Formula, Symmetry, Method, Remark, Heat of formation [eV per atom]
Ba2TiSnO6, Fm-3m, r2SCAN, -, -2.9
In2B4N5As, No. 8, rVV10, -, -0.4
Ti5CN4, No. 166, revPBE, doubtful: it includes the strain energy of another functional's geometry, -1.5
ordered AlSb0.75As0.25, No. 215, MACE-MPA-0 (machine-learned potential), -, -0.2